Simulation summary

B atom adsorbed on Ru(0001) at a B precoverage of 23.9 nm⁻², surface cell area 1.59 nm² / RPBE//rev-vdW-DF2 (remark: the same calculation in rev-vdW-DF2 missed its lab check on clean surfaces; the search may have missed a lower arrangement of the layer; the clean surface's cell may differ in width) / change in adsorption energy from the clean surface (positive if weaker): -0.22 eV
adsorbed CH3OH on Mo(321) with preadsorbed C6H6 at 1.2 per nm², surface cell area 1.67 nm² / rev-vdW-DF2 (remark: this method missed its lab check on clean surfaces; the clean surface's cell may differ in width) / change in adsorption energy from the clean surface (positive if weaker): 0.05 eV
SiH3SiH2SiH2 adsorbed on Ni/Si-terminated NiSi(111) precovered with 1.3 iPr-amd per nm², 1.54 nm² cell, iPr-amd: N,N'-diisopropylacetamidinate / r2SCAN+rVV10//rev-vdW-DF2 (remark: the same calculation in rev-vdW-DF2 missed its lab check on clean surfaces; the clean surface's cell may differ in width) / change in adsorption energy from the clean surface (positive if weaker): 0.00 eV